Computed values

monoclinic hafnium oxide (No. 14), pair made of a Zr atom occupying a Hf lattice site and a native O interstitial, charge -1, spin 1/2, about C1 symmetry, nucleus: Hf with 7 O at 2.05 to 2.24 Å, 3.18 Å from the atom with the most spin
functional: DD-PBE0 on HSE06 geometries
remark: this charge is never the stable one
net spin on the atom (in its Voronoi cell): -0.006 electrons